DFT results

In6Al2Sb3P3As2 [Cm, no. 8] / r²SCAN / mean interatomic distance between phosphorus and its 4 nearest neighbouring atoms: 2.567 angstrom / mean interatomic distance between antimony and its 4 nearest neighbouring atoms: 2.735 angstrom
Ga3AlP3As [Pmm2, no. 25], Te substituting for P (Te_P) (site 3 of 6), 1 out of 12 / r²SCAN / lattice parameter a: 3.922 angstrom / b lattice parameter: 3.937 angstrom / cell parameter along the c axis: 22.16 angstrom / average distance from the dopant site to its 4 nearest neighbors: 2.694 angstrom / relative change in volume per atom: 2.307 %